Simulation summary

Mg2Pd3Sb [P-3m1], neutral Mg-on-Sb antisite, 36-atom cell / LDA (VWN) / average DOS within approximately ±0.4 eV of the Fermi level: 0.367 states/eV per atom
trigonal YNi6Ge6 [P-31m] / BEEF-vdW / average DOS within approximately ±0.4 eV of the Fermi level: 0.552 states/eV per atom
cubic V3W [Fm-3m], Va_V[0] (next to 4 V and 4 W), simulation box of 32 atoms / GGA-PBEsol / average DOS within approximately ±0.4 eV of the Fermi level: 1.269 states/eV per atom
Ti3WAl2C2 [P3m1], neutral W-on-Al antisite (next to 6 Al and 6 Ti), 32-atom cell / r2SCAN+SOC / average DOS within approximately ±0.4 eV of the Fermi level: 0.455 states/eV per atom
triclinic Zr6Ni2Si5Ge [P1], middle pair / GGA-PBEsol / average DOS within approximately ±0.4 eV of the Fermi level: 0.491 states/eV per atom
Cu11Sb3 [Pm], neutral Cu vacancy (site 2 of 11), 28-atom cell / r²SCAN / average DOS within approximately ±0.4 eV of the Fermi level: 0.260 states/eV per atom
Cu3Au-type Pt3In, Au_Pt, 1-in-24 replacement / GGA-PBEsol / average DOS within approximately ±0.4 eV of the Fermi level: 0.667 states/eV per atom
tetragonal Mg2Rh5GaB2 [P4/mbm], Cd_Ga, 1-in-4 replacement / LDA (VWN) / average DOS within approximately ±0.4 eV of the Fermi level: 0.314 states/eV per atom
tetragonal Ru3FeGa2 [P4/mmm] / GGA-PBEsol / average DOS within approximately ±0.4 eV of the Fermi level: 0.775 states/eV per atom / maximum local spin moment: 2.403 Bohr magnetons
ScFeSi [P4/nmm] / r²SCAN / average DOS within approximately ±0.4 eV of the Fermi level: 0.685 states/eV per atom
La2IrRhP2O2 [P-4m2], Mo substituting for Rh, 1 in 4 / r²SCAN / average DOS within approximately ±0.4 eV of the Fermi level: 0.249 states/eV per atom
monoclinic HfNb2C2 [C2/m], Mo_Nb, 1-in-14 replacement / HISS / average DOS within approximately ±0.4 eV of the Fermi level: 0.219 states/eV per atom
tetragonal YPd2Si2 [I4/mmm], Pt_Pd, x_Pt = 10% / HSE12s / average DOS within approximately ±0.4 eV of the Fermi level: 0.358 states/eV per atom
hexagonal TiS [P-6m2], P_S, 1-in-27 replacement / r2SCAN+D3(BJ) / average DOS within approximately ±0.4 eV of the Fermi level: 0.315 states/eV per atom
trigonal Ti2V5W5 [P3m1], Mn_V (next to 2 Ti, 3 V and 9 W), 1-in-15 replacement / GGA-PBEsol / average DOS within approximately ±0.4 eV of the Fermi level: 1.127 states/eV per atom
NbAu2 [P6/mmm], V substituting for Nb, 1 in 9 / r²SCAN / average DOS within approximately ±0.4 eV of the Fermi level: 0.401 states/eV per atom / spin polarization P close to the Fermi level: 16.40 % / maximum local spin moment: 2.288 Bohr magnetons
trigonal ordered HfSe1.5Te0.5 [P3m1] / HSE06+D3(BJ) / average DOS within approximately ±0.4 eV of the Fermi level: 0.104 states/eV per atom
tetragonal Nb4CoAs [P4/mcc] / HSE / average DOS within approximately ±0.4 eV of the Fermi level: 0.487 states/eV per atom
orthorhombic MgSc2In [Cmcm], Pb_In, 1-in-12 replacement / r2SCAN+rVV10+SOC / average DOS within approximately ±0.4 eV of the Fermi level: 0.722 states/eV per atom
tetragonal ScZrP2 [P4/mmm] / HISS / average DOS within approximately ±0.4 eV of the Fermi level: 0.240 states/eV per atom
YNb2Pd9 [I4/mmm], Co substituting for Pd (site 1 of 4), 1 in 18 / optPBE-vdW / average DOS within approximately ±0.4 eV of the Fermi level: 0.580 states/eV per atom / spin polarization P close to the Fermi level: -19.56 % / net spin magnetic moment per cell: 1.329 Bohr magnetons / maximum local spin moment: 1.383 Bohr magnetons
hexagonal Sr5Ga2Al3Sn [P-6m2], Vac_Al[0], simulation box of 33 atoms / r²SCAN / average DOS within approximately ±0.4 eV of the Fermi level: 0.321 states/eV per atom
rhombohedral ordered Sn0.2Ge0.6Si0.2 [R3m], Sb_Sn (site 1 of 2), 1-in-6 replacement / HSE / average DOS within approximately ±0.4 eV of the Fermi level: 0.176 states/eV per atom
rhombohedral Ti3AlC [R-3m], Cl_C, 1-in-7 replacement / r2SCAN+SOC / average DOS within approximately ±0.4 eV of the Fermi level: 0.806 states/eV per atom